DFT results

Calculations on a L12 Pt3Ag(221) slab (space group #221) with DFT-r2SCAN yield a work function of 5.13 eV.

With r2SCAN+rVV10, we obtain for the (20-21) surface of hcp Hf (space group P63/mmc) a surface energy of 2.28 J/m².

With DFT-PBEsol, we obtain for cubic Ni7Si (space group #225) a shear modulus of 98 GPa and a Young's modulus of 259 GPa.

Calculations on triclinic ErCuW2O8 (space group #2) with DFT-r2SCAN yield an energy of formation of -2.47 eV per atom.

Calculations on orthorhombic Ho4CdS2 (space group #63) with DFT-HSE06 (remark: 4f levels left out) yield a calculated band gap of 0.00 eV.

Calculations on Ga2GeS (space group I-42d) with DFT-r2SCAN yield a volume of 22.1 Å³ per atom.

Calculations on cubic ordered Hg0.25Cd0.75Se (space group #215) with r2SCAN+rVV10 yield a density of 6.20 g/cm³, an energy above competing phases of 9 meV/atom and a cohesive energy of 2.53 eV/atom.

Calculations on orthorhombic ScSn3 (space group #63) with DFT-r2SCAN yield a bulk modulus of 65 GPa.